Task: estimate the r2SCAN+rVV10//rev-vdW-DF2 result for adsorbed SiH3CH3 on the Si-terminated (111) surface of NiSi2 at a preadsorbed Si coverage of 15.6 atoms nm⁻² (1.15 nm² surface supercell) (remark: the same calculation in rev-vdW-DF2 missed its lab check on clean surfaces).
Answer: chemisorption or physisorption energy (negative if bound) -0.24 eV and adsorption energy difference from the bare surface (positive if weaker) 0.03 eV

Q: What does r2SCAN+rVV10 give for PH3 adsorbed on bare tetragonal SrTiO3(001), TiO2-ended (coverage 0.83 per nm², intact) (remark: not checked against measurements; the real surface's reconstruction is left out)?
A: The E_slab+ads − E_slab − E_ads,free is -0.68 eV.